LaYTa$_2$O$_8$ (lanthanum yttrium tantalum oxide) (P2), La$_{Ta}$ (q = 0) center (site 2 of 2), 24 atoms per supercell, pure elements as reference | MACE-MPA-0 (machine-learned potential) | defect formation enthalpy ΔH$_f$ 3.89 eV
Al5PAs3Sb (P1), neutral Al vacancy (next to 1 As, 2 P and 1 Sb), 30-atom cell, from the pure elements | r²SCAN+D4 (remark: doubtful: it includes the strain energy of another functional's geometry) | defect formation enthalpy ΔH$_f$ 4.24 eV